Calculated properties

Calculations on dissociation of adsorbed AlH(CH3)Cl into adsorbed Al(CH3)Cl and an adsorbed H atom on Al-terminated γ-TiAl(110) with rev-vdW-DF2 (remark: this method puts whole depositions too far uphill) yield a reaction energy (each species adsorbed separately) of -0.50 eV.
With r2SCAN+rVV10//rev-vdW-DF2, we obtain for SiClN(C(CH3)(NCH(CH3)2))(CH(CH3)2)* → SiN(C(CH3)(NCH(CH3)2))(CH(CH3)2)* + Cl* on Si-terminated NiSi2(111) (remark: not checked against measurements) a reaction energy (each species adsorbed separately) of -0.30 eV.